Crystal & Symmetry & Case & Method & Remark & Result \\
\hline
MgIr₂In (110) surface & Fm-3m, cubic & slab thickness = 11.1 Å & r2SCAN-L & doubtful & electronic density of states near the Fermi level (within about 0.2 eV) 0.456 states/eV per atom \\
CaC2-type YC₂ & - & F atom occupying a C lattice site (FC), 1-in-16 replacement & GGA-PBEsol & - & electronic density of states near the Fermi level (within about 0.4 eV) 0.246 states/eV per atom \\
Sn₃Si₂C & Cm, monoclinic & - & PET-OMAD-S (machine-learned potential) & - & K_0 65 GPa \\
Cd₃Hg₃SeTe₅ & P3m1, trigonal & neutral Hg self-interstitial (Hgᵢ), 36-atom simulation cell, with respect to the elemental phases & AM05 & doubtful: it includes the strain energy of another functional's geometry & E_form 0.8 eV \\
FrBrCl₃ & P1, triclinic & neutral vacant Cl site (VCl) (site 1 of 6), 30-site supercell & r2SCAN0 & - & calculated largest energy gap near the Fermi level 3.523 eV; calculated gap between the highest occupied and lowest unoccupied levels 3.523 eV; total spin magnetic moment of the cell 1 μB; maximum spin magnetic moment on a single atom 0.441 μB \\
NbSe & P-6m2, hexagonal & - & rVV10 & - & electronic density of states near the Fermi level (within about 0.4 eV) 0.776 states/eV per atom \\
Au₅Zn₄Ge (101) surface & P4/mmm, tetragonal & slab thickness = 9.4 Å & vdW-DF & - & calculated bandgap energy 0.0 eV \\
Zr3IrN & Cmcm & Hf substituting for Zr (15-fold site), 1 in 18 & PET-OMat-S (machine-learned potential) & - & substitutional energy -0.1 eV \\
fluorite-type PtAl₂ & Fm-3m, cubic & - & SOGGA & - & electronic density of states near the Fermi level (within about 0.4 eV) 0.390 states/eV per atom \\
Ti₄Nb₃ & I4/mmm, tetragonal & - & HSEsol & - & electronic density of states near the Fermi level (within about 0.2 eV) 1.397 states/eV per atom \\
Hf₂CuGe (100) surface & P2₁/m, monoclinic & slab thickness = 9.9 Å & HSE06 & - & work function φ 3.4 eV \\
Hf₂IrSi₂ & Immm, orthorhombic & - & GGA-PBEsol & - & lowest zone-center optical phonon frequency (negative if imaginary) 116.8 cm-1 \\